CaSnAs₂O₈ [C2/m] was studied in HSE06, where its energy of formation equals -1.77 eV per atom.
AuAgF₆ [R3̄] was studied in r2SCAN+rVV10 (remark: doubtful: it includes the strain energy of another functional's geometry), where its energy of formation equals -1.15 eV per atom.
Within LDA, ordered InP₀.₇₅As₀.₂₅ [P4̄3m] (remark: doubtful: it includes the strain energy of another functional's geometry) is found to have an energy of formation of -0.20 eV per atom.
Within r²SCAN, HfPtPd₂ [P4/mmm] is found to have an energy of formation of -0.99 eV per atom.
Within SevenNet-0 (machine-learned potential), HfZrV₂Sn₂ [Cmcm] (remark: doubtful: it relaxed to a cell whose proportions differ from the given one's by over 8%) is found to have an energy of formation of -0.27 eV per atom.
Within PBEsol, Nb3Si2 [P4/mbm] is found to have an energy of formation of -0.71 eV per atom.
Ga₃BAsBi₃ [Cm] was studied in LDA (remark: doubtful: it includes the strain energy of another functional's geometry), where its energy of formation equals 0.18 eV per atom.
Within PBEsol, SnGeO4 [P-421m] is found to have an energy of formation of -1.71 eV per atom.
Within PET-OMat-S (machine-learned potential), Cd₂SnPbPSb₃ [P1] is found to have an energy of formation of 0.03 eV per atom.
Within PET-OMat-S (machine-learned potential), Ta2MnVPt4 [Cmmm] is found to have an energy of formation of -0.58 eV per atom.
Within HSE06, CuIn₃Sb₂S₂ [P4̄m2] is found to have an energy of formation of -0.34 eV per atom.
ScNiGe [Pnma] was studied in r²SCAN, where its energy of formation equals -0.86 eV per atom.
Na₂InGaTe₄ [I4̄2m] was studied in r²SCAN, where its energy of formation equals -0.69 eV per atom.
Cs₄H₄TeSSe₂ [Cm] was studied in optPBE-vdW, where its energy of formation equals -0.75 eV per atom.
SrNiSi₂ [R3̄m] was studied in r²SCAN, where its energy of formation equals -0.58 eV per atom.
Within HSE06, RhCuAl₂ [P4/mmm] (remark: doubtful: it includes the strain energy of another functional's geometry) is found to have an energy of formation of -0.79 eV per atom.